Computed values

r2SCAN+rVV10 predicts that an N atom (in C4H12N2Zr; bonded to 2 C and Zr, and to Zr of the surface) of the adsorbed product of the step O-H* + O-Zr(NMe2)3* → (O)2Zr(NMe2)2* + HNMe2 (earlier: Zr(NMe2)4 binds at O-H and loses NMe2 as HNMe2) on hydroxylated m-ZrO₂(1̄11) at a bridging OH coverage of 4.5 nm⁻² (at a coverage of 0.75/nm²) (remark: the product may have lower forms) has a shortest N-C bond distance of 1.46 Å, a longest N–C bond length of 1.47 Å, a N-Zr bond distance of 2.24 Å, a d(N–Zr_surf) of 2.39 Å and a z coordinate relative to the highest non-hydrogen atom of the slab without adsorbate of 1.1 Å. rev-vdW-DF2 gives atomic Al adsorbed on Al/Ni-terminated NiAl(110) precovered with 5.3 Al(CH3) per nm² (A = 0.94 nm²) a shortest Al-Ni distance (adsorbate Al, surface Ni) of 2.41 Å and a shortest bond from adsorbate Al to surface Al of 2.85 Å. PBEsol ΔSCF on r2SCAN geometries gives a potassium–zirconium defect pair (Kᵢ–Zr_Si) in alpha-quartz silicon(IV) oxide (No. 154) (charge +1, atom: K with 8 O at 2.43 to 2.96 Å and 5 Si at 2.99 to 3.13 Å, part of the defect) (remark: such values missed their lab check, which had only other elements) a K 2p BE shift referenced to the K_i defect with charge +1 of -0.11 eV. r2SCAN+rVV10 gives m-Hf₀.₅Zr₀.₅O₂ (space group P21/c) with substitutional La at 6.25% of cation sites and H at 3.12% of anion sites (cell and ions relaxed to zero stress, single Hf₁₅Zr₁₅La₂O₆₂H₂ SQS cell) (remark: not checked against measurements) a smallest of the three pseudocubic lattice parameters of 5.137 Å, a middle pseudocubic lattice parameter of 5.238 Å and a length of the longest pseudocubic cell edge of 5.286 Å. HSE06 hybrid DFT gives interstitial H in a heterostructure of monoclinic HfO₂(010) between TiN(001) electrodes carrying 3.7 extra O per square nanometre (in monoclinic HfO₂, 5.6 Å from the outermost electrode plane at interface 1, 9.4×10¹³ cm⁻²) (remark: one site in one model) a stable charge state for EF at the electrode Fermi level of 1 e, an electrons donated by the defect to the electrode (Bader) of 0.60, a shortest bond distance from the H atom, to a neighboring O of 1.020 Å and a qB(H), the net Bader charge of 0.63 e. HSE06 hybrid DFT predicts that a hydrogen–magnesium defect pair (Hᵢ–Mg_B) in cubic boron nitride (charge -1, spin 1/2, about C3v symmetry, nucleus: B with 4 N at 1.51 to 1.61 Å and 1 H at 1.61 Å, 1.61 Å from the atom with the most spin, mean of 3 alike) (remark: this charge is never the stable one; in a test radical the isotropic part was over 25% off the all-electron value) has a principal ¹¹B hyperfine coupling constant of smallest magnitude of 0.28 MHz, a middle ¹¹B hyperfine tensor eigenvalue (ordered by magnitude) of 0.54 MHz, a largest-magnitude principal value of A(¹¹B) of 7.00 MHz and a core spin-polarisation contribution to the ¹¹B Fermi contact term of 1.77 MHz. r2SCAN ΔSCF on HSE06 geometries gives a Si atom (bonded to 2 O at 1.64 to 1.68 Å, 1 C at 1.94 Å and 1 Si at 2.52 Å; 1.5 Å from the defect's centre; 0.9 Å into the amorphous SiO2 from the interface) at an O vacancy (charge 0; 2.2 Å into the amorphous SiO2 from the interface) in a stack of SiO₂/4H-SiC(112̄0) (remark: atoms' shifts narrowly missed their lab check; one small model of the interface; the frozen core made Si's shifts 12% too large in test molecules) a change in the same atom's Si 2p binding energy on introducing the defect of -0.47 eV. LC-ωPBE + transition-state theory with a kT/h prefactor gives DB_In (back bonds to 2 P + 1 O) near the Al₂O₃/InP interface on the In-terminated (001) face of InP (0.4 Å into the InP from interface 2, the lower cation-terminated (001) face of InP against Al2O3, total charge 0, reaction: In• + NH3 → In-NH2 + H) (remark: one path at one site in one model; the released atom ends up bonded, not free; not checked against measurements) a log10 of the backward rate constant in s⁻¹, including ZPE correction, at 125 °C of 1.4 and a log10 of the backward rate constant in s⁻¹, including ZPE correction, at 400 °C of 6.3. PBE0-D3(BJ)//ωB97X-D3(BJ) predicts that the gas-phase ligand exchange SiH2I2 + SiCl4 → SiHClI2 + SiHCl3 (remark: not checked against measurements) has a 298 K activation enthalpy for the singlet channel measured from the separated-reactant asymptote of 157.9 kJ/mol. r2SCAN on HSE06 geometries gives the silver interstitial in gallium mononitride (charge +2, spin 1/2, about Cs symmetry, nucleus: Ga with 4 N at 1.88 to 2.03 Å and 1 Ag at 2.53 Å, 4.24 Å from the atom with the most spin, mean of 2 alike) a CQ(⁶⁹Ga) of -30.8 MHz and a net unpaired spin inside the atomic Voronoi polyhedron of 0.000 electrons. r2SCAN meta-GGA gives a tin–carbon defect pair (Sn_Hf–C_O) in monoclinic hafnium(IV) oxide (O sublattice position coordinated by 3 Hf atoms, mean separation 2.08 Å, total spin magnetization 0 μB (charge state +2), 1 μB (charge state +1), metastable state of the +2 defect) (remark: a lower electronic state was found; one charge is never the lowest (negative U); such values missed their lab check) a Franck–Condon shift dFC in charge state +2, from the geometry of charge state +1 of 1.16 eV, a Huang–Rhys factor S for relaxation in charge state +2 from the geometry of charge state +1 of 34, an effective phonon frequency ħΩ for charge state +2 in the +2/+1 configuration coordinate diagram of 29 meV, a Franck–Condon shift dFC in charge state +1, from the geometry of charge state +2 of 1.35 eV, a Huang–Rhys factor S for relaxation in charge state +1 from the geometry of charge state +2 of 40 and an effective phonon frequency ħΩ for charge state +1 in the +2/+1 configuration coordinate diagram of 29 meV. LAK on r2SCAN geometries predicts that a Zn atom (bonded to 4 O; 2.95 Å from the defect) at an O vacancy holding one H (charge +1; as H on metal; the missing O was bonded to 2 In and 1 Zn; nearest metals Zn at 2.0 Å, In at 2.1 Å, In at 2.5 Å, Zn at 2.8 Å and Zn at 3.2 Å) in amorphous In-Zn-O with In:Zn = 1:5 (remark: such values missed their lab check; a learned potential made the glass) has a nuclear quadrupole coupling constant C_Q of ⁶⁷Zn of 35.7 MHz.